Calculated properties

OFR2 gives a neutral Se interstitial in Ta2TiPt2Se10 (space group P1) (30-atom cell, from the pure elements) (remark: doubtful: it includes the strain energy of another functional's geometry) a formation energy of 1.7 eV.
r2SCAN meta-GGA gives a neutral missing S atom (site 3 of 4) in As2S4Sr (space group P1) (35-atom cell, chemical potentials of the pure elements) a formation energy of 0.7 eV.